Computed values

Within r2SCAN+rVV10, Ir2Te2V (space group Pbam, orthorhombic) is found to have a calculated density of 11.43 g/cm3, an energy relative to the most stable decomposition products of 222 meV per atom, an atomisation energy per atom of 5.29 eV per atom and a DOS at the Fermi level of 0.76 per eV per atom.